With r2SCAN with HSE06 band edges, we obtain for a Zn-on-Na antisite defect (Zn$_{\mathrm{Na}}$) in sodium silver zinc fluoride (NaAgZnF$_{4}$) (Imma) (in the growth limit that most favours this defect) (remark: further charges may be stable) a defect formation energy at mid-gap of 0.77 eV. Calculations on Y2Ni4PtGe3 (P-4m2) with r²SCAN yield an EFG tensor eigenvalue V$_{zz}$ for Pt of -1.52 ×10²¹ V/m² and a (V$_{xx}$ − V$_{yy}$)/V$_{zz}$ at the Pt site of 0.00. Calculations on RuTa$_{2}$(P$_{2}$O$_{7}$)$_{3}$ (P2$_{1}$/c) with r2SCAN shifted to the HSE06 gap yield a RI at 589 nm of 0.94. With r²SCAN, we obtain for Ir-193 Moessbauer spectrometry of calcium cobalt iridium oxide (Ca$_{2}$CoIrO$_{6}$) (P2$_{1}$/c) a quadrupolar splitting for Ir of 0.63 mm/s, an EFG tensor eigenvalue V$_{zz}$ for Ir of 3.96 ×10²¹ V/m² and a (V$_{xx}$ − V$_{yy}$)/V$_{zz}$ at the Ir site of 0.46. Calculations on mobile electrons in rubidium magnesium hydride (Rb$_{4}$Mg$_{3}$H$_{10}$) (Cmce) with HSE06 + SOC yield a thermoelectric power at room temperature and a carrier density of 1e+21 cm⁻³ of -38 μV K⁻¹. Calculations on La at the Ba position (La$_{\mathrm{Ba}}$) in Ba$_{2}$DySbO$_{6}$ (Fm-3m) (in the growth limit that most favours this defect) with r2SCAN with HSE06 band edges (remark: further charges may be stable) yield a formation energy at the VBM for charge state +1 of -2.31 eV. With r²SCAN, we obtain for Ba4CaMg3 (Pmmm) a DOS at E$_{F}$ of 0.78 per eV per atom. Calculations on Sc$_{4}$SiSb (C2/c) with r²SCAN yield an asymptotic Curie temperature of 313 K. With r²SCAN, we obtain for Ir-193 Moessbauer spectrometry of intermetallic RhIr$_{2}$Ga$_{4}$ (I4/mmm) a quadrupolar splitting for Ir of 0.64 mm/s, an EFG tensor eigenvalue V$_{zz}$ for Ir of 4.17 ×10²¹ V/m² and a (V$_{xx}$ − V$_{yy}$)/V$_{zz}$ at the Ir site of 0.02. With r2SCAN with HSE06 band edges, we obtain for Er at the Si position (Er$_{\mathrm{Si}}$) in beta-Si$_{3}$N$_{4}$ (in the growth limit that most favours this defect) a formation energy at the VBM for charge state 0 of 5.05 eV and a formation energy at the VBM for charge state -1 of 5.73 eV. Calculations on Mg3TiPt4 (P4/mmm) with r²SCAN yield a width of the hyperbolic frequency range of 0.00 eV. Calculations on Cu2CdGeSe2S2 (Fmm2) with r²SCAN yield a Cu RMS displacement per axis at 0 K of 0.054 Å, a Cd RMS displacement per axis at 0 K of 0.046 Å, a Ge RMS displacement per axis at 0 K of 0.041 Å, a Se RMS displacement per axis at 0 K of 0.043 Å and a S RMS displacement per axis at 0 K of 0.051 Å. With r2SCAN+rVV10, we obtain for intermetallic Ba$_{2}$SrCu (Cmcm) an occupation n_5p per Ba atom of 6.0, a DOS-weighted average of E − E$_{F}$ over occupied Ba 5p states of -14.46 eV, an occupation n_3d per Cu atom of 9.9 and a DOS-weighted average of E − E$_{F}$ over occupied Cu 3d states of -2.76 eV. With r2SCAN+rVV10, we obtain for CuPd (110) bonded to Mo$_{2}$C (101) a work of separation of 3.32 J m-2, a W$_{ad}$ (capped at 2γ_metal) of 3.32 J m-2 and an equilibrium contact angle of 46 degrees. Calculations on HfMn2Co9 (R-3m) with r2SCAN + SOC yield a Hf orbital moment for magnetization along the c axis of -0.023 μB, a Mn orbital moment for magnetization along the c axis of 0.016 μB, a Hf orbital moment for magnetization along the a axis of -0.046 μB and a Mn orbital moment for magnetization along the a axis of 0.014 μB. With r2SCAN+rVV10, we obtain for potassium strontium mercury chloride (K$_{2}$SrHgCl$_{6}$) (R3) an EFG tensor eigenvalue V$_{zz}$ for Hg of 2.59 ×10²¹ V/m² and a (V$_{xx}$ − V$_{yy}$)/V$_{zz}$ at the Hg site of 0.00. With r2SCAN+rVV10, we obtain for a hexagonal MoTe$_{2}$ (0001)/BAs (111)B stack an interface dipole (ID) of -0.85 eV. With r2SCAN + SOC, we obtain for hole-type charge carriers in zirconium aluminum carbide (Zr$_{3}$Al$_{4}$C$_{6}$) (R-3m) (remark: The undoped crystal's own electrons and holes change the coefficient by 10 μV/K or more up to 10²¹ per cm³ at 300 K, up to 10²¹ at 600 K and up to 10²¹ at 900 K, and the second set's often at heavier doping and lower temperature too. Those values hang on the overlap, and on giving electrons and holes the same relaxation time. r2SCAN can close a real gap. HSE06 gives these bands no gap) a maximum S²σ/τ at room temperature of 0.40 ×10¹⁰ W/(m K² s). Calculations on Rb2PtC2 (P-3m1) with r2SCAN shifted to the HSE06 gap yield a RI at 589 nm of 3.04. Calculations on intermetallic Y$_{2}$Ni$_{2}$Pt$_{5}$Al (P4/mbm) with r²SCAN yield a (V$_{xx}$ − V$_{yy}$)/V$_{zz}$ at the Ni site of 0.17. With r2SCAN+rVV10 with HSE06 band edges, we obtain for Pnnm Bi2O2S(110) on I4/mmm Ba2PbO4(112) (remark: this method missed its lab check) a ΔE$_{c}$ (film relative to the substrate) of 0.16 eV. Calculations on plutonium mercury indium antimonide (PuHgInSb) (Pmmm) with r2SCAN+rVV10 yield an EFG tensor eigenvalue V$_{zz}$ for Hg of 8.23 ×10²¹ V/m², a (V$_{xx}$ − V$_{yy}$)/V$_{zz}$ at the Hg site of 0.99, a magnitude of the Hg quadrupole coupling constant of 77.0 MHz and a highest Hg NQR frequency of 44.3 MHz. With HSE, we obtain for calcium cerium protactinium nitride (Ca$_{3}$Ce$_{2}$PaN$_{6}$) (C2/m) a largest sphere-integrated Ce moment magnitude of 0.89 μB. With r²SCAN, we obtain for the 193Ir Mössbauer spectrum of V2IrN (R-3m) a quadrupolar splitting for Ir of -2.12 mm/s, an EFG tensor eigenvalue V$_{zz}$ for Ir of -13.8 ×10²¹ V/m² and a (V$_{xx}$ − V$_{yy}$)/V$_{zz}$ at the Ir site of 0.00. Calculations on a Te-on-Ti antisite defect (Te$_{\mathrm{Ti}}$) in CaTiTeO$_{6}$ (P312) (in the growth limit that most favours this defect) with r2SCAN with HSE06 band edges (remark: further charges may be stable) yield a defect formation energy at mid-gap of -0.19 eV. Calculations on barium palladium fluoride (Ba$_{2}$PdF$_{6}$) (Cmce) with r2SCAN + SOC (remark: The holes are so heavy that they may hop rather than move in bands, which the calculation assumes) yield an intrinsic carrier concentration at 900 K of 7.2e+15 cm⁻³. Calculations on Th2Co17 (R-3m) with r2SCAN + SOC yield a Th orbital moment for magnetization along the c axis of -0.057 μB and a Th orbital moment for magnetization along the a axis of -0.065 μB. Calculations on Au$_{2}$SiTe$_{3}$ (Imm2) with r2SCAN+rVV10 yield an EFG tensor eigenvalue V$_{zz}$ for Au of 4.41 ×10²¹ V/m², a (V$_{xx}$ − V$_{yy}$)/V$_{zz}$ at the Au site of 0.36, a magnitude of the Au quadrupole coupling constant of 58.3 MHz and a highest Au NQR frequency of 29.7 MHz. With HSE06 + SOC, we obtain for hole-type charge carriers in 51R-SiC (R3m) a thermoelectric power at 600 K and a carrier density of 1e+18 cm⁻³ of 687 μV K⁻¹, a thermoelectric power at 600 K and a carrier density of 1e+19 cm⁻³ of 489 μV K⁻¹ and a thermoelectric power at 600 K and a carrier density of 1e+20 cm⁻³ of 293 μV K⁻¹. Calculations on potassium silver iridium fluoride (KAg$_{2}$IrF$_{8}$) (P2/m) with r²SCAN yield an EFG tensor eigenvalue V$_{zz}$ for Ir of -32.0 ×10²¹ V/m², a (V$_{xx}$ − V$_{yy}$)/V$_{zz}$ at the Ir site of 0.11, a magnitude of the Ir quadrupole coupling constant of 632 MHz and a highest Ir NQR frequency of 317 MHz. Calculations on Au-197 Moessbauer spectrometry of intermetallic Mg$_{8}$RuAu$_{2}$ (Immm) with r²SCAN yield a quadrupolar splitting for Au of 0.43 mm/s, an EFG tensor eigenvalue V$_{zz}$ for Au of 3.62 ×10²¹ V/m² and a (V$_{xx}$ − V$_{yy}$)/V$_{zz}$ at the Au site of 0.84. With r²SCAN, we obtain for intermetallic Sr$_{2}$CaMg (Imm2) a plasma frequency of 2.84 eV, a root-mean-square Fermi velocity of 3.36 ×10⁵ m/s, a ρλ of 23.4 ×10⁻¹⁶ Ω m², an ω$_{p}$,min of 2.38 eV, an ω$_{p}$,max of 3.21 eV and a product of bulk resistivity and mean free path (ρ$_{0λ}$) along the optimal axis of 18.4 ×10⁻¹⁶ Ω m².